Within r2SCAN, HfTi2Se [Cmcm] is found to have a states at Fermi level with spin-orbit coupling of 0.57 per eV per atom.

Within r2SCAN+rVV10, KTl2IrCl8 [P2/m, no. 10] is found to have a states at Fermi level with spin-orbit coupling of 0.36 per eV per atom.

Within r2SCAN, Y$_5$Co$_2$Sb [Fmmm] is found to have a states at Fermi level with spin-orbit coupling of 0.51 per eV per atom.

YIr$_2$Al$_5$ [Immm] was studied in r2SCAN, where its states at Fermi level with spin-orbit coupling equals 0.42 per eV per atom and its cohesive energy with spin-orbit coupling equals 5.16 eV/atom.